DFT results

Calculations on Hf4ZrC4 (space group I4/m) with DFT-r2SCAN yield a real part of the dielectric function at 633 nm of 4.9 and an ε″(633 nm) of 21. Calculations on orthorhombic ordered YAs₀.₇₅P₀.₂₅ (space group Cmmm) with DFT-r2SCAN yield a real part of the dielectric function at 633 nm of 8.2 and an ε″(633 nm) of 10. Calculations on tetragonal Ag₂In₂Sr (space group I4/mmm) with DFT-r2SCAN yield a real part of the dielectric function at 633 nm of -16 and an ε″(633 nm) of 8.9. With r2SCAN+rVV10, we obtain for monoclinic Pt₂Se₃Ta (space group P2₁/m) a real part of the dielectric function at 633 nm of 9.4 and an ε″(633 nm) of 10. With DFT-r2SCAN, we obtain for cubic FeRhRuTi (space group F4̄3m) a real part of the dielectric function at 633 nm of 15 and an ε″(633 nm) of 37. Calculations on tetragonal NiPdRh (space group I4mm) with DFT-r2SCAN yield a real part of the dielectric function at 633 nm of -20 and an ε″(633 nm) of 25. Calculations on tetragonal Ag₆AuPd₂ (space group P4₂/mnm) with DFT-r2SCAN yield a real part of the dielectric function at 633 nm of -7.7 and an ε″(633 nm) of 10. Calculations on rhombohedral S₃Sb₁₆ (space group R3̄m) with r2SCAN+rVV10 yield a real part of the dielectric function at 633 nm of 3.8 and an ε″(633 nm) of 38.